When a sheet of W3S4Se2 (-3% uniaxial strain along a shortest lattice vector) is calculated with DFT-PBEsol, the in-plane transverse strain is 0.553 %.
We ran DFT-r2SCAN on a 2D form of Sn2ZrPtS4Se4 (uniaxial strain of +1.5% in the sheet plane, transverse to the shortest primitive vector) and found that its in-plane transverse strain is -0.418 %.